Task: estimate the HSE06 result for Sr9Bi2Te6 [P-31m].
Answer: calculated minimum vertical gap between the valence and conduction bands 1.34 eV and calculated E$_g$^SOC 0.64 eV

Task: estimate the r²SCAN+rVV10, with faces that a learned potential relaxed and DFT didn't result for NaGa3Te5 [P213].
Answer: 5 nm particle formation energy from slabs optimized with a machine learning potential rather than DFT -0.444 eV per atom

Task: estimate the HSE06 result for Ni$_8$OSe$_{15}$ [Cm, no. 8].
Answer: calculated E$_{gap}$ 1.2 eV

Task: estimate the r2SCAN result for Ni2GeTe [P3m1].
Answer: compression modulus 46 GPa